DFT results

formula	functional	remark	interior Zr 3d5/2 XPS peak position (ca. 5 Å deep) on a vacuum-referenced binding-energy scale calibrated with one measured line [eV]
OH-terminated m-ZrO2(-111) (4.5 bridging OH nm⁻²)	PBEsol ΔSCF on r²SCAN+rVV10 geometries	its lab check passed, but had no case like this; its calibration, in a metal, may not carry over	185.78